At the r²SCAN level, the (100) surface of Cs₃InO₃ (No. 14) shows an ionization energy of 2.6 eV. At the r2SCAN+rVV10 level, the (001) surface of HoICl₂ (No. 12) (remark: 4f levels left out) shows an ionization energy of 7.3 eV. At the r2SCAN+rVV10 level, the (210) surface of K₂BiF₅ (No. 62) shows an ionization energy of 6.2 eV. At the r2SCAN+rVV10 level, the (001) surface of Cs₂AgNbS₄ (No. 70) shows an ionization energy of 4.7 eV. At the r2SCAN+rVV10 level, the (101) surface of CuPS₃ (No. 136) shows an ionization energy of 5.5 eV. At the r2SCAN+D4 level, the (001) surface of C₂F₆ (No. 12) shows an ionization energy of 9.8 eV. According to r2SCAN+rVV10, the (102) surface of Zn₃MnS₄ (No. 121) has an ionization energy of 6.0 eV. At the r²SCAN level, the (100) surface of pyrite-type MgO₂ shows an ionization energy of 5.9 eV. At the r2SCAN+rVV10 level, the (011) surface of Ba₂InSbS₅ (No. 62) shows an ionization energy of 4.9 eV. At the r²SCAN level, the (100) surface of BaAg₂O₂ (No. 141) shows an ionization energy of 4.1 eV. At the r²SCAN level, the (101) surface of CaCoN (No. 131) shows an ionization energy of 2.9 eV. At the r2SCAN+rVV10 level, the (012) surface of BaCaP₄O₁₂ (No. 14) shows an ionization energy of 6.1 eV. At the r2SCAN+rVV10 level, the (102) surface of AgFe₂GaTe₄ (No. 121) shows an ionization energy of 5.0 eV. At the r²SCAN level, the (001) surface of Ba₃SrSb₂O₉ (No. 2) shows an ionization energy of 3.7 eV. At the r2SCAN+U level, the (102̄) surface of ZnCrF₅ (No. 15) shows an ionization energy of 7.0 eV. At the r2SCAN+rVV10 level, the (110) surface of NaTlS₃ (No. 36) shows an ionization energy of 4.5 eV. At the r²SCAN level, the (112̄0) surface of LuInO₃ (No. 185) shows an ionization energy of 6.0 eV. According to r²SCAN, the (0001) surface of FeCrO₃ (No. 148) has an ionization energy of 4.5 eV. At the r²SCAN level, the (101̄4) surface of SrGe(BO₃)₂ (No. 148) shows an ionization energy of 6.6 eV. According to r²SCAN, the (01-11) surface of Sr2(CN2)F2 (P-3m1) has an ionization energy of 4.8 eV. According to r²SCAN, the (100) surface of Mg₂O(SO₄) (No. 12) has an ionization energy of 6.6 eV. According to r2SCAN+rVV10, the (101̄0) surface of w-AlN has an ionization energy of 5.8 eV. Experimentally, AlN (P63mc) has an ionisation energy of 9.5 eV (air-exposed epitaxial film, unchanged after sputter and anneal, synchrotron ARUPS). According to r²SCAN, the (011̄2) surface of Na₂BaMg(PO₄)₂ (No. 147) has an ionization energy of 6.2 eV. According to r²SCAN, the (110) surface of zinc blende BP has an ionization energy of 5.7 eV.